According to r2SCAN+rVV10, a freestanding HfO2 membrane with (100) faces and 6 cation layers, derived from the polar oIII polymorph (Pca2_1) (bulk P along [001], H2O surface density of 1 per 25 Å² on each of the two faces) (remark: not checked against measurements) has a tensile (+) or compressive (−) surface stress along the cell's 5.01 Å axis of -0.75 N/m, a transverse surface stress (90° to the 5.01 Å cell axis, tensile > 0) of -0.86 N/m and a magnitude of the shear component of the surface stress along the 5.01 Å axis of 1.94 N/m.